Calculated properties

r2SCAN+rVV10//rev-vdW-DF2 run on reaction ScCp2Cl(g) + 10 SiHCl3(g) → ScSi(s) + 6 SiCl4(g) + 3 SiCl2(g) + 5 C2H2(g) + 9/2 H2(g) + HCl(g) (remark: this method missed its lab check, putting depositions too far uphill) finished: reaction energy (electronic) = 19.43 eV, Δ_rG at 200 °C, p_i = 1 bar for every gas = 12.99 eV, Δ_rG at 300 °C, p_i = 1 bar for every gas = 11.82 eV, Δ_rG at 400 °C, p_i = 1 bar for every gas = 10.64 eV
DFT (r2SCAN) run on hexagonal TiB2 in No. 191, Re diffusing by the vacancy mechanism, Ti-site substitutional–vacancy pair, vacancy also on the Ti site (remark: not checked against measurements; may not be converged with the cell's size) finished: impurity–vacancy binding energy (positive if attractive) = 0.81 eV
hybrid DFT (HSE06) run on baddeleyite-type HfO2, W replacing Hf complexed with S replacing O (WHf–SO), charge 0, spin 1, on the O site with 3 Hf at a mean 2.08 Å, about C1 symmetry, nucleus: S with 1 W at 2.28 Å and 2 Hf at 2.39 to 2.53 Å, part of the defect, 2.28 Å from the atom with the most spin (remark: the isotropic part lacks core polarization) finished: isotropic hyperfine parameter a for ³³S = -5.50 MHz, uniaxial hyperfine constant (A∥ − a)/2 of sulfur-33 = -1.45 MHz
PBEsol on rescaled r2SCAN geometries run on hexagonal AlN in No. 186, (11-22) cleavage, corrugated cleavage in wurtzite, interlocking depth 0.31 Å, one half Al-terminated, the other N-terminated (remark: not checked against measurements; this cut was chosen for its relaxed work, and a flat one may break fewer bonds) finished: ideal cleavage strength (rigid separation, estimated at the opening where the r2SCAN stress peaks) = 56.2 GPa
DFT (r2SCAN) run on tetragonal Al3V in No. 139, vacancy on the Al sublattice complexed with the N interstitial (v_Al–N_i), vacant Al 2b site, D0_22 (TiAl3-type) lattice finished: relaxation volume in a 256-site supercell = 0.5 Å³, nearest defect atom–V distance = 1.90 Å, d(N–vac) = 1.88 Å
DFT (r2SCAN) run on oxygen vacancy near the interface of a HfO2/SiO2 bilayer on (001)-oriented Si0.5Ge0.5 strained to the lattice parameter of Si, 0.3 Å into the Si0.5Ge0.5 from interface 1, the upper (001) face of Si0.5Ge0.5 against SiO2, total charge 0, reaction: Si-Si + HF → Si-F + H-Si (remark: one path at one site in one model; an end point may not be fully relaxed; more than one step, with one saddle converged; not checked against measurements) finished: reverse barrier = 1.77 eV
r2SCAN+rVV10 run on monoclinic (P21/c) ZrO2 with Al on 6.25% of the cation sites and Ta on 6.25% of the cation sites, clamped to the polar phase's (001) plane at 0% biaxial strain, in its own lowest orientation, one quasi-random Zr28Al2Ta2O64 cell (remark: not checked against measurements) finished: ΔE vs. polar Pca21 film = -18.7 meV per formula unit
LAK on r2SCAN geometries run on amorphous InGaZnO4 of low density (5.53 g/cm³), O atom (bonded to 3 Ga; 2.68 Å from the defect) at two interstitial H from a split H2 (charge 0; as one H on metal and a hydroxyl; the metals nearest to either H are Zn at 1.7 Å, Zn at 1.7 Å, Zn at 2.3 Å, Ga at 2.4 Å and Ga at 2.6 Å) (remark: such values missed their lab check; a learned potential made the glass) finished: ¹⁷O quadrupolar coupling constant C_Q = 4.05 MHz
hybrid DFT (HSE06) run on ordered Hf0.5Zr0.5O2 in No. 7, Sr replacing Hf complexed with Mg replacing Hf (SrHf–MgHf), polar orthorhombic, layer-by-layer Hf/Zr ordering on (001), defect charge -1, total spin 1/2, defect point group ≈ C1 (remark: this charge is never the stable one) finished: integrated spin density summed over all Hf sites = 0.00 electrons, integrated spin density summed over all Mg sites = 0.00 electrons, integrated spin density summed over all O sites = 1.00 electrons, integrated spin density summed over all Sr sites = 0.01 electrons, integrated spin density summed over all Zr sites = -0.01 electrons
hybrid DFT (HSE06) run on MgO, B replacing O (BO), using elemental reference phases for the atomic chemical potentials (remark: an unsure finite-size correction; not checked against measurements) finished: charge-state +5 formation energy (E_F at the VB maximum) = -2.68 eV
r2SCAN + Landauer transport run on ruthenium at a coherent Σ3 (111)[1-10] twin boundary in face-centered cubic iridium, taking the place of iridium atoms, 5.21 solute atoms per square nanometre (remark: this method missed its lab check on pure metals' clean boundaries; the solute hardly binds there; the solute's site lies off the boundary plane; may not be converged) finished: RA_doped − RA_clean = 0.0365 fΩ m², ASR (area-specific resistance) = 0.134 fΩ m², ⟨R⟩, average electron reflection probability = 20.3 %, area-normalized Landauer conductance = 1.510 ×10¹⁵ S/m²
hybrid DFT (HSE06) run on beta-Si3N4 in No. 176, Si-on-N antisite complexed with Ge replacing Si (SiN–GeSi), global-minimum configuration found for each charge state (remark: not checked against measurements) finished: hydrostatic strain-induced shift in formation energy for charge state q = -1 at ΔV/V = -1.5%, with E_F at the valence band maximum = 292 meV, hydrostatic strain-induced shift in formation energy for charge state q = -1 at ΔV/V = +1.5%, with E_F at the valence band maximum = -302 meV, change in defect formation energy at -2% biaxial strain in the (001) plane for charge state -1, with the Fermi level at the VBM = 475 meV, change in defect formation energy at +2% biaxial strain in the (001) plane for charge state -1, with the Fermi level at the VBM = -552 meV, change in defect formation energy at -1% strain under uniaxial stress along [100] for charge state -1, most favorable orientation, Fermi level at the VBM = -119 meV, change in defect formation energy at +1% strain under uniaxial stress along [100] for charge state -1, most favorable orientation, Fermi level at the VBM = -228 meV
DFT (r2SCAN) run on interstitial Zn in amorphous GeO2, in charge state +2, mean value across supercells (remark: a learned potential made the glass) finished: Bader charge of Zn at the transition state of migration = 1.38 e, M_tot (migration transition state) = 0.0 μB, d_NN(Zn) at the migration transition state = 1.93 Å, glass strain energy at the top of the migration barrier = 2.72 eV
B3LYP-D4/C-PCM run on first intermediate in the aqueous cleavage of the Si-O bond of SiF-O at a corner of the prism Si6O9, on the edge between its two triangles, whose other corners bear H (a cluster model of SiO2) by HF2⁻, 3 further explicit waters, etchant at 1 mol/L, associative path; at this point: adduct finished: Si–O(leaving group) distance = 1.672 Å
hybrid DFT (HSE06) run on ferroelectric LiNbO3 in No. 161, K replacing Li (KLi) (remark: the carriers may be the host's own; a charge may not be stable; a further charge may be stable) finished: most positive stable charge state = 4 e
transition-state theory with Eckart tunneling on PW6B95-D3(BJ)//ωB97X-D3(BJ) run on protonolysis reaction NbF2I3(g) + HI(g) → NbFI4(g) + HF(g) (remark: the same calculation in ωB97M-V missed its lab check on rates) finished: log10(k_∞/cm³ molecule⁻¹ s⁻¹) at 100 °C = -20.3, log10(k_∞/cm³ molecule⁻¹ s⁻¹) at 200 °C = -18.9, log10(k_∞/cm³ molecule⁻¹ s⁻¹) at 300 °C = -17.9, log10(k_∞/cm³ molecule⁻¹ s⁻¹) at 400 °C = -17.3
RPBE//r2SCAN+rVV10 run on bulk crystalline Y2O3 in Ia-3, etch reaction 1/2 Y2O3(s) + 3 Hdmae(g) → Y(dmae)3(g) + 1.5 H2O(g) (dmae = 2-dimethylaminoethoxide) (remark: only r2SCAN+rVV10 has a lab check's verdict) finished: net reaction energy per atom removed = 1.17 eV
hybrid DFT (HSE06) run on O vacancy near the interface of SiO2 on Si0.25Ge0.75(001) at its own lattice constant, 2-coordinated site (all Si) in amorphous SiO2, 4.0 Å away from interface 1 (remark: one site in one model; one charge is only metastable; not converged with the cell's size; this method missed its lab check) finished: ΔQ between the relaxed geometries of charge states +2 and +1 = 4.1 amu^½ Å
DFT (PBEsol) run on hexagonal Co in No. 194, under uniaxial tension along [2-1-13], all other stress components relaxed finished: net magnetic moment M per 2-atom cell at tensile strain ε = 0% = 3.14 μB, net magnetic moment M per 2-atom cell at tensile strain ε = 1% = 3.15 μB, net magnetic moment M per 2-atom cell at tensile strain ε = 2.5% = 3.17 μB, net magnetic moment M per 2-atom cell at tensile strain ε = 5% = 3.2 μB, net magnetic moment M per 2-atom cell at tensile strain ε = 7.5% = 3.22 μB
DFT (LDA) run on cation-codoped polar orthorhombic ZrO2 containing Sr (6.25% of cation sites) and Nb (12.5% of cation sites), 0 GPa, one Zr26Nb4Sr2O64 quasirandom supercell, spatially uniform +P to −P switching, cross-plane oxygen motion through Pbcm (remark: not checked against measurements) finished: ferroelectric switching barrier = 114.9 meV per formula unit, energy of the switched state referenced to the as-built state, dopants staying on the same sites = 1.5 meV per formula unit, spontaneous polarisation along c, taken as half the switched charge = 71.8 μC/cm²
HSE06 ΔSCF on r2SCAN+rVV10 geometries run on amorphous Al2O3 bearing 7.2 OH groups per square nanometer, O atom (bonded to P, and to Al of the surface) of intact adsorbed BuPO3H2, surface concentration Γ = 0.45 nm⁻² (remark: not checked against measurements; one small patch, and a learned potential made the glass; the surface is metastable, as it has a lower form) finished: core-level O 1s binding-energy shift (relative to O bonded to P in gaseous BuPO3H2) = 0.61 eV
r2SCAN+rVV10 run on H-terminated Ge(111) (one H per surface Ge atom), etch step (*Ge)GeH2Cl → *GeCl + GeH2(g) (GeH2 leaving), simulation cell of 1.25 nm² finished: bond length d_Ge–Cl in the product for the bond formed in the reaction = 2.20 Å
r2SCAN on HSE06 geometries run on baddeleyite (ZrO2), Ta replacing Zr complexed with Al replacing Zr (TaZr–AlZr), charge -1, spin 1/2, about C1 symmetry, nucleus: O with 1 Al at 2.08 Å, 2 Zr at 2.15 to 2.46 Å and 1 Ta at 2.23 Å, 2.23 Å from the atom with the most spin finished: nuclear quadrupole coupling constant of ¹⁷O = 1.69 MHz, integrated spin magnetization in the atom's Voronoi volume = 0.031 electrons
transition-state theory with Eckart tunneling on PW6B95-D3(BJ)//ωB97X-D3(BJ) run on gas-phase abstraction reaction of Ta(CH3)3Cl2 with OH to give Ta(CH2)(CH3)2Cl2 and H2O (remark: not checked against measurements; overstated, as the saddle lies below the reactants; the pair may be trapped as a complex) finished: log10(k_∞/cm³ molecule⁻¹ s⁻¹) at 100 °C = -9.7, log10(k_∞/cm³ molecule⁻¹ s⁻¹) at 200 °C = -10.2, log10(k_∞/cm³ molecule⁻¹ s⁻¹) at 300 °C = -10.6, log10(k_∞/cm³ molecule⁻¹ s⁻¹) at 400 °C = -10.8